First-principles data

amorphous phase of InGaZnO4 (3 K/ps quench), In atom (bonded to 5 O at 2.04 to 2.43 Å), defect-free, quenched sample 2
functional: HSE06 on r²SCAN geometries
remark: such values missed their lab check, which had only other elements; a learned potential made the glass
C_Q(¹¹⁵In): 239 MHz